Calculated properties

A surface O atom (bonded to 4 Hf; 2.7 Å below the adsorbate-free surface's top heavy atom) beside reacted XeF2 (split into Xe (on Hf) and 2 × F (on Hf)) on clean m-HfO₂(001) (coverage = 0.95/nm2) was studied in HSE06 ΔSCF on r2SCAN+rVV10 geometries (remark: its lab check passed, but had no case like this; the surface is metastable, as it has a lower form; other products may be lower), where its O 1s core ionization energy (relative to the vacuum level of the surface with no adsorbate, calibrated using one experimental peak) equals 536.12 eV and its O 1s core-level shift with respect to the substrate line equals 0.08 eV. Within r2SCAN, an O atom (bonded to 4 Zn; 3.20 Å from the defect) at an O vacancy (charge +2; the missing O was bonded to 1 Ga and 3 Zn; nearest metals Zn at 2.0 Å, Zn at 2.4 Å, Zn at 2.6 Å, Ga at 2.6 Å and Zn at 3.0 Å) in amorphous Ga-Zn oxide (Ga:Zn = 1:5) (remark: such values missed their lab check; a learned potential made the glass) is found to have an electric quadrupole coupling constant C_Q of the O-17 nucleus of 2.35 MHz and an EFG tensor asymmetry of 0.55. Within transition-state theory on HSE06-D3(BJ)//r2SCAN+rVV10 with a ωB97M-V cluster correction, the reaction O-GeH3* + H2O → O-GeH2(OH)* + H2 (co-reactant's ligand exchange; following O-H* + Ge2H6 → O-GeH3* + GeH4; the grafted Ge is bonded to one O of the surface; GeH3 = germyl) on α-cristobalite SiO2(101) with 4.9 single silanols per nm² (1.63 nm² cell) (remark: r2SCAN+rVV10 missed its lab check on barriers) is found to have a log10 of the pseudo-first-order rate constant (s⁻¹) for reaction of a free site with the gas at 1 Torr and 100 °C of -18.1, a log10 of the pseudo-first-order rate constant (s⁻¹) for reaction of a free site with the gas at 1 Torr and 200 °C of -14.3, a log10 of the pseudo-first-order rate constant (s⁻¹) for reaction of a free site with the gas at 1 Torr and 300 °C of -11.9, a log10 of the pseudo-first-order rate constant (s⁻¹) for reaction of a free site with the gas at 1 Torr and 400 °C of -10.1, a lg(k/s⁻¹) for passage over the barrier from the adsorbed state at 100 °C of -15.9 and a lg(k/s⁻¹) for passage over the barrier from the adsorbed state at 200 °C of -10.4. An N atom (in C2H8N, which has no bond to the surface; bonded to 2 H and 2 C; donating 2 H bonds to O) of reacted HNMe2 (turned into C2H8N (with H from the slab, with no bond to the surface)) on hydroxylated α-Al2O3(0001), with 5.1 terminal OH and 5.1 bridging OH per nm² (coverage 0.73 per nm²) was studied in HSE06 ΔSCF on r2SCAN+rVV10 geometries (remark: not checked against measurements; other products may be lower), where its N 1s core-level shift relative to N bonded to H and 2 C in gas-phase HNMe2 equals 2.75 eV. Within r2SCAN+rVV10, one B atom on free-standing monolayer h-BN with a four-atom hole (one B and its three neighbours) (at the landing position) (remark: bonds of the sheet break open) is found to have a distance d from the membrane midplane of 0.89 Å, a Bader charge on B of -0.28 e, a m_B within the PAW augmentation sphere of 0.34 Bohr magnetons, a shortest distance from the guest B to the sheet's B of 1.60 Å, a maximal single-atom displacement in the host sheet of 0.61 Å and a total m_spin of 1 Bohr magnetons. Within r2SCAN+rVV10, the band of the bend of CH bonded to two C and two W (mixed with the bend of CH bonded to two C and W; C-C stretch of CH bonded to two C and W; the 2nd highest in wavenumber of 5 such; one mode per cell) at the reacting site after the step RuCp2 → Ru(C5H5)* + C5H5* on bare W(110) (1.1 nm² cell) (remark: the product may have lower forms) is found to have a portion of the band attributable to the stated motion of 45 %. Within B2GP-PLYP-D3(BJ)//ωB97X-D3(BJ), the gas-phase dissociative ionization e⁻ + As(NEtMe)2(OH) → As(NEtMe)(OH)⁺ + NEtMe + 2 e⁻ (remark: not checked against measurements) is found to have a thermochemical threshold at 0 K of 8.66 eV. Within harmonic transition-state theory on optB88-vdW//rev-vdW-DF2, H atom transfer from adsorbed CH₂NH to the Al-terminated Ni₂Al₃(101̄1) surface, leaving CHNH* (remark: the same calculation in rev-vdW-DF2 missed its lab check on barriers) is found to have a log10 k_fwd (s⁻¹) at 200 °C of 6.4, a log10 k_fwd (s⁻¹) at 300 °C of 7.7, a log10 k_fwd (s⁻¹) at 400 °C of 8.5, a log10 of the reverse rate coefficient in s⁻¹ per surface site at 300 °C, for unit coverages of the reacting species of 5.2 and a log10 of the reaction probability per incident gas molecule at 300 °C of 0.0. Within HSE06, a N interstitial defect in beta-SiC (net spin moment: 1 μB for charge 0, 0 μB for charge -1) is found to have an acceptor ionization energy (-1/0) of 2.18 eV and an E_CBM - E(-1/0) of 0.05 eV. Randomly distributed substitutional Ge on Al sites in cubic Al in Fm3̄m, #225 (c = 5.8/100 per lattice site) was studied in LDA on PBEsol geometries, where its electronic density of states at the Fermi energy, N(E_F) equals 0.41 states/(eV atom). the breaking of the Ge-Si bond in a cluster model of SiGe, GeH₂(SiH₃)-SiH₃, on reaction with HF in the aqueous phase (6 extra explicit H2O, [etchant] = 1 M, direct route, no adduct) was studied in ωB97M-V/SMD//B3LYP-D4 (remark: this method missed its lab check; ωB97M-V's barriers for Ge and SiGe are far above those from measured etch rates), where its activation free energy at 25 °C (largest rise from the reactants or any earlier minimum) equals 169.4 kJ/mol, its log10 of the Eyring rate constant per bond (s⁻¹) at 25 °C and 1 M etchant equals -16.9 and its log k_2 (Eyring, per bond, k_2 in M⁻¹ s⁻¹, 25 °C, infinite dilution) equals -16.9. The reaction Sr-O + NH3 → Sr-NH2 + H-O of one molecule with one Sr-O bond in amorphous SrTiO₃ network (at one 2.79 Å bond picked as typical, with the attacked Sr bonded to 8 O, and the leaving O to 3 Ti and 2 Sr at angles of 75°, 83°, 88° and 161° to the bond) was studied in transition-state theory on r2SCAN+rVV10 (remark: not checked against measurements; a learned potential made the glass; other bonds change too; the search is unsure in glasses with a metal; the attacked bond doesn't fully break; no tunnelling or back reaction), where its intrinsic rate constant at 400 °C with the molecule in place at the bond (log10 of the value in s⁻¹) equals 10.1, its log10 of the number of reactions per bond per second at 400 °C when equilibrated with the gas at 1 bar equals -7.6, its intrinsic rate constant at 900 °C with the molecule in place at the bond (log10 of the value in s⁻¹) equals 11.6 and its log10 of the number of reactions per bond per second at 900 °C when equilibrated with the gas at 1 bar equals -2.3. Within r2SCAN+rVV10, the reaction Zr(acnac)3* + F* → ZrF(acnac)3(g) (acnac = 4-iminopent-2-en-2-olate) at the added Zr atom (originally bonded to 6 F) on β-ZrF₄(100) decorated with a single ZrF₄ unit (1.54 nm² surface cell) (remark: not checked against measurements; a state may be metastable) is found to have an energy required for desorption of the etch product of 3.43 eV. Within r2SCAN on HSE06 geometries, Co at the La position in hexagonal La₂O₃ in P3̄m1, #164 (charge +1, spin 5/2, about C3v symmetry, nucleus: La with 7 O at 2.32 to 2.72 Å, 3.35 Å from the atom with the most spin, mean of 3 alike) (remark: hardly checked against measurements for such a metal; the isotropic part lacks core polarization) is found to have an A_iso(¹³⁹La) of 8.21 MHz and a lanthanum-139 axial hyperfine parameter b (with A∥ = a + 2b) of 2.28 MHz. Within r2SCAN, an In atom (bonded to 5 O; to 6 O without the defect; 3.76 Å from the defect) at an O vacancy (charge +2; the missing O was bonded to 2 In and 1 Zn; nearest metals Zn at 2.1 Å, In at 2.5 Å, In at 2.5 Å, Zn at 2.6 Å and In at 3.4 Å) in amorphous In-Zn-O with In:Zn = 5:1 (remark: such values missed their lab check, which had only other elements; a learned potential made the glass) is found to have a quadrupole coupling constant C_Q of ¹¹⁵In of 242 MHz and an EFG tensor asymmetry of 0.19. the exit-channel complex of the gas-phase MoO₂Cl₂ + In(CH₃)₃ → MoO₂(CH₃)Cl + In(CH₃)₂Cl ligand exchange (multiplicity: singlet) was studied in ωB97M-V//ωB97X-D3(BJ) (remark: not checked against measurements), where its enthalpy relative to the separated reactants at 298 K equals -115.4 kJ/mol. Within LDA, (Zn, W) co-doped monoclinic ZrO₂ (P21/c) with 6.25% Zn and 6.25% W on the cation sites (zero stress, one Zr₂₈Zn₂W₂O₆₄ special quasirandom structure (SQS)) (remark: not checked against measurements) is found to have a shortest pseudocubic lattice parameter of 5.067 Å, an intermediate pseudocubic lattice constant of 5.160 Å and a longest cell edge in the pseudocubic setting of 5.219 Å. CH3CHCHN(CH3)CH3 adsorbed on Ni/Si-terminated NiSi(010) (axes b < a < c) was studied in optB88-vdW//rev-vdW-DF2 (remark: the same calculation in rev-vdW-DF2 missed its lab check), where its adsorption energy E_ads (negative = bound) equals -1.97 eV and its reaction energy to form it from the gases CH₄, NH₃ and H₂ equals 2.99 eV. The reaction Co(acnac)2* + 2 H* (on O) → Co vacancy holding 2 H + Co(acnac)2(g) (acnac = 4-iminopent-2-en-2-olate) at a top Co atom (originally bonded to 5 O) on adsorbate-free CoO(100) (1.42 nm² surface cell) was studied in HSE06-D3(BJ)//r2SCAN+rVV10 (remark: not checked against measurements; a structure isn't fully relaxed; another spin state is close in energy; its electronic state is in doubt), where its energy required for desorption of the etch product equals 2.85 eV. Within RPBE on rescaled r2SCAN geometries, a suspended (0001)-oriented film, 3.02 nm in thickness, of hexagonal MoP in P6̄m2, #187 (19 atomic layers, Mo-terminated on both sides, ordered N adlayer of 5.5 atoms/nm² on the top surface, T = 300 K, transport along [112̄0]) (remark: not checked against measurements) is found to have a Sharvin conductance per unit width of 20.3 G₀/nm, a ballistic Landauer conductance per cross-sectional area G/A of 0.518 ×10¹⁵ S/m², a per-area ballistic conductance ratio (G/A)/(G/A)_bulk of 0.857, a bulk-normalized conductivity (CRTA, same τ as bulk) of 0.570 and a ballistic conductance relative to the clean film along the same crystal direction of 0.871. Within ωB97M-V//ωB97X-D3(BJ), the gas-phase dissociative ionization e⁻ + As(NEt2)2(OH) → As(NEt2)2 + OH⁺ + 2 e⁻ (remark: not checked against measurements) is found to have a thermochemical threshold at 0 K of 16.61 eV. gaseous Ti(NMe2)3(O2CH) (name: tris(dimethylamido)(formato)titanium) was studied in PBE0-D3(BJ)//ωB97X-D3(BJ) (remark: not checked against measurements), where its ionization energy without geometry relaxation equals 7.59 eV, its adiabatic ionization potential equals 6.74 eV, its EA_ad equals 0.77 eV and its vertical detachment energy (VDE) of the anion equals 1.23 eV. an Si₂=N• dangling bond at the interface of nitrided SiO₂ with Si₀.₇₅Ge₀.₂₅(110) pseudomorphically strained to Si (0.3 Å into the amorphous SiO2 from interface 2, total charge 0, reaction: N-H → bare N + H on a nearby anion) was studied in RPBE (remark: one path at one site in one model; not checked against measurements), where its energy barrier from the initial state to the transition state equals 2.16 eV, its reverse barrier equals 0.04 eV and its reaction energy ΔE_r (E_FS − E_IS) equals 2.11 eV. Within r2SCAN, a Pd interstitial defect in tetragonal Mo₂N in I4₁/amd, #141 (remark: not checked against measurements; the host's order may not be its lowest; the perfect host can distort, which makes this less sure; the ideal crystal is unstable in this method; a lower, disordered structure isn't counted) is found to have an E_sol(Pd) vs. bulk Pd of 4.13 eV.